Crystal & Symmetry & Theory & Formation energy [eV per atom] \\
\hline
Zr$_8$Ge$_8$Sb$_2$AsTe$_5$ & P1, No. 1 & DFT (r2SCAN) & -0.78 \\